DFT results

r2SCAN predicts that the (101) AcTiO3 surface (space group No. 62) has a surface energy of 1.2 J/m2. r2SCAN+rVV10 gives Li3Y4MgSn4Bi4 (space group No. 38) a density of 6.86 g/cm³, an energy above competing phases of 125 meV/atom, a cohesive energy of 3.64 eV/atom and a states at Fermi level of 0.40 per eV per atom. r2SCAN predicts that Ag2BeGeSe4 (space group I-4) has an electronic permittivity by r2SCAN of 8.04. optB86b-vdW predicts that Cu3Se4 (space group No. 166) has a volume of 20 Å³/atom.